Computed values

Task: estimate the DFT (r2SCAN) result for a neutral Se vacancy (next to 3 Cd and 1 Zn) in CdZnSeTe in Cm (24-atom cell, from the pure elements).
Answer: defect formation energy 2.93 eV

Q: What does DFT (PBEsol) give for a (010) slab of TiPdSi2 in P2_1/m (7.0 Å film)?
A: The mean distance to the nearest neighbour is 2.418 Å, the distance between the film's outermost nuclei is 5.659 Å and the shortest distance between two atoms is 2.319 Å.

Task: estimate the DFT (PBEsol) result for a neutral chlorine monovacancy in a sheet of TiAsCl (36-atom cell) (remark: doubtful).
Answer: work function 4.29 eV

Task: estimate the DFT (PBE) result for a neutral germanium monovacancy in 2H-SiGe (36-atom cell, Ge-rich).
Answer: defect formation energy 3.21 eV

Task: estimate the PBE+D3(BJ) result for an isolated sheet of Ge2RhVTe6 in R3 (1 layer).
Answer: work function 4.78 eV

Task: estimate the AM05 result for BaSi6N8 in Imm2.
Answer: calculated widest gap near the Fermi level 3.163 eV and calculated gap between filled and empty levels 3.163 eV

Task: estimate the PBE+D3(BJ) result for an isolated sheet of MgSn3O4 in Amm2 (2 layers) (remark: doubtful).
Answer: ionization potential 4.95 eV

Q: What does rigid-ion Morse (force field) give for a (001) slab of rock-salt ZnO in Fm-3m (8.5 Å film)?
A: The surface energy is 1.01 J/m².